Simulation summary

formula; space group; system; theory; remark; energy of substitution [eV]
WN; P63/mmc; Nb substituting for W (site 2 of 2), 1 in 16; PW91; doubtful: it includes the strain energy of another functional's geometry; -2.12